We ran HSE06 on Fr4NaHg3F12 (Im-3m) and found that its calculated band gap E_g is 0.00 eV.
When double perovskite strontium gadolinium tantalate is calculated with r2SCAN, the calculated band gap E_g is 4.11 eV.
We ran HSE06 on Rb2TlS2 (Cmc21) and found that its calculated band gap E_g is 0.00 eV.
When Sc8IrIn3 (P63mc) is calculated with r2SCAN, the calculated band gap E_g is 0.00 eV.
When Cs2SeOF4 (Cmcm) is calculated with HSE06, the calculated band gap E_g is 6.73 eV.
We ran HSE06 on Ag4ZrF10 (I4/m) and found that its calculated band gap E_g is 0.34 eV.
We ran r2SCAN on K4PtO4 (I4/m) and found that its calculated band gap E_g is 0.00 eV.
We ran r2SCAN on Y12Ni5Al (Immm) and found that its calculated band gap E_g is 0.00 eV.